DFT results

| Formula | System | Functional | Remark | Result |
|---|---|---|---|---|
| bare surface of amorphous InGaZnO₄ | reaction TiCl4 → TiCl3* + Cl* (dissociative adsorption), cell area 1.16 nm² | r2SCAN+rVV10 | this method missed its lab check on barriers; a lower path may exist; one patch of a glass that a learned potential made | activation energy from the adsorbed state 0.39 eV; ΔETS (vs. separated reactants) -2.83 eV; activation barrier for the reverse reaction 0.37 eV |
| clean Ge(001)-2×1 | reaction Si(SiH3)4(g) → Si(SiH3)3* + SiH3* (dissociative adsorption; the two halves go to facing atoms of two dimer rows) at whichever two nearby dimer atoms give the lowest path (bare Ge and bare Ge), 2.56 nm² cell | rev-vdW-DF2//r2SCAN+rVV10 | r2SCAN+rVV10 missed its lab check on barriers | activation energy from the adsorbed state 0.72 eV; energy of the transition state above the separated reactants -0.02 eV; activation energy of the reverse reaction 1.66 eV; maximum uphill energy along the reaction pathway, from any state to any later one 0.72 eV |
| HfF₄(100) slab | ligand transfer F* + Al(C2H5)3 → C2H5* + AlF(C2H5)2, which hands C2H5 to a top Hf atom (originally bonded to 6 F), 1.52 nm² supercell | rev-vdW-DF2//r2SCAN+rVV10 | r2SCAN+rVV10 missed its lab check on barriers; a higher saddle may lie on the way | activation energy from the adsorbed state 0.21 eV; ΔETS (relative to the separated reactants) -1.12 eV; ETS − E_intermediate for the reverse step 0.45 eV; largest cumulative energy rise from any state to a later one on the reaction and desorption pathway 1.72 eV |
| hydroxylated α-Al2O3(0001), with 15.3 bridging OH per nm² | reaction O-H* + O-Al(NMe2)2* → (O)2Al(NMe2)* + HNMe2 (later ligand exchange; following O-H* + Al(NMe2)3 → O-Al(NMe2)2* + HNMe2; the grafted Al is bonded to one O and one OH of the surface), 1.37 nm² cell | r2SCAN+rVV10 | this method missed its lab check on barriers | energy barrier from the path's initial state 0.26 eV; ΔE‡_rev (adsorbed products → TS) 0.65 eV |
| bare InAs(110) | reaction H2O → OH* + H* (dissociative adsorption), 1.57 nm² cell | ωB97M-V//r2SCAN+rVV10 | r2SCAN+rVV10 missed its lab check on barriers | activation energy from the adsorbed state 1.74 eV; energy of the transition state above the separated reactants 0.90 eV; activation energy of the reverse reaction 0.66 eV |
| (101) face of α-cristobalite (SiO₂) bearing 4.9 single silanols (≡Si–OH) per square nanometre | reaction Mg-O-H* + GaMe3 → Mg-O-GaMe2* + CH4 (next cycle's ligand exchange; following O-H* + MgCp2 → O-Mg(C5H5)* + CpH and then O-Mg(C5H5)* + H2O → O-Mg(OH)* + CpH; the grafted Mg is bonded to two O and one OH of the surface), cell area 1.63 nm² | RPBE//r2SCAN+rVV10 | r2SCAN+rVV10 missed its lab check on barriers; a higher saddle may lie on the way; the starting surface has a lower form | activation energy from the adsorbed state 1.33 eV; ΔETS (vs. separated reactants) 0.90 eV; ΔE‡_rev (adsorbed products → TS) 1.48 eV |
| otherwise H-saturated Ge(110) | reaction CH3* + H* → CH4(g) (recombinative desorption) at two top atoms that face each other across a trough (Ge-CH3 and Sn-H), 1.36 nm² supercell | rev-vdW-DF2//r2SCAN+rVV10 | r2SCAN+rVV10 missed its lab check on barriers | activation energy relative to the initial point of the path 1.84 eV; ΔE‡_rev (adsorbed products) 1.43 eV |
| hydrogen-free a-SiOC containing 9 at.% carbon (Si₄₂C₁₀O₆₄ cell) | reaction Si-C + CH3OH → Si-OCH3 + H-C of one molecule with one Si-C bond, one representative site: d(Si–C) = 1.93 Å, attacked Si neighbors 2 O + 2 C, leaving C neighbors 4 Si, ∠Si–C–Si = 109°, 113°, 117° from this bond | PBE0-D3(BJ) on r2SCAN+rVV10 geometries | barely checked against measurements; the glass is a bond-switching model; other bonds change too; probably about 0.2 eV too low, to judge by coupled cluster on molecules; includes the molecule's move from another atom, where it may react more easily | transition-state energy above the molecule's lowest state beside the bond 4.02 eV |